Computed values

Q: What does r2SCAN-D4//ωB97X-D3(BJ) give for the gas-phase dissociation GeMe2(iPr) → GeMe(iPr) + CH3 (remark: not checked against measurements)?
A: The bond dissociation energy at 0 K is 2.10 eV.

Q: What does rev-vdW-DF2//r2SCAN+rVV10 give for HNMe2 adsorbed on amorphous SiO2 with 2.1 OSiMe3 and 2.1 OH per nm² (molecularly adsorbed at 0.69 per nm²) (remark: not checked against measurements; distant slab atoms move, so it may depend on the cell's size; one small patch, and a learned potential made the glass; the surface is metastable, as it has a lower form)?
A: The adsorption energy (negative if bound) is -0.83 eV.

Task: estimate the B2GP-PLYP-D3(BJ)//ωB97X-D3(BJ) result for gaseous Mo(O)Me (name: methyloxomolybdenum) (remark: the doublet is spin-contaminated, so the true gap may differ much).
Answer: electronic energy of the doublet relative to the quartet 0.45 eV

Task: estimate the ωB97M-V/SMD//B3LYP-D4 result for the cleavage of the Zr–O bond by aqueous OH⁻ in the Zr(OH)₂F-OZr(OH)₃ cluster model of ZrO₂ (hydrolysis reaction, 3 additional explicit waters, etchant concentration 1 mol/L) (remark: this method missed its lab check; includes the metal's uptake of water; the metal may hold too few waters; forms with a further bridge, which can be much lower, were left out).
Answer: Gibbs energy of the reactant complex relative to the separated reactants (25 °C) -109.6 kJ/mol, Gibbs energy of the transition state relative to the separated reactants (Zr-O breaks, 25 °C) -54.0 kJ/mol and Gibbs energy of the product complex relative to the separated reactants (25 °C) -91.0 kJ/mol

Q: What does RPBE give for Sc substituting for Co at the basal ⟨a⟩ edge dislocation in cobalt metal (#194) (b = 1/3⟨11-20⟩, line direction ⟨1-100⟩, slip plane (0001), one defect per 8.7 Å of dislocation line)?
A: The distance from Sc to its nearest atom (at the core) is 2.55 Å, the Löwdin charge of Sc (at the core) is 0.07 e, the Hirshfeld moment of Sc (at the core) is 0.37 μB, the distance of its best site from the core's centre is 2.2 Å and the excess Voronoi volume of its best site in the clean core is 5.4 %.

Q: What does rev-vdW-DF2 give for atomic H adsorbed on Ru(0001) precovered with 1.3 dmpd per nm² (1.59 nm² cell, dmpd: 2,4-dimethylpentadienyl) (remark: this method missed its lab check on clean surfaces; the clean surface's cell may differ in width)?
A: The change in adsorption energy from the clean surface (positive if weaker) is 0.05 eV.

Q: What does scalar-relativistic r2SCAN give for an isolated neutral O–Bi atom pair (lowest state found, classical two-body scattering using the repulsive portion of V(R), COM collision energy) (remark: not checked against measurements)?
A: The momentum-transfer cross section (at 100 eV) is 3.42 Å², the momentum-transfer cross section (at 300 eV) is 2.06 Å², the momentum-transfer cross section (at 1000 eV) is 1.05 Å² and the momentum-transfer cross section (at 3000 eV) is 0.503 Å².

Q: What does RPBE//rev-vdW-DF2 give for the Rh(CH₂CHCH₂)₃ + H → Rh(CH₂CHCH₂)₂ + CH₃CHCH₂ reaction with all species adsorbed on Al/Rh-terminated RhAl(110) (remark: the saddle is only one stage's, and another may be higher; DFT didn't follow the whole path)?
A: The activation barrier from the separately adsorbed reactants is 0.44 eV.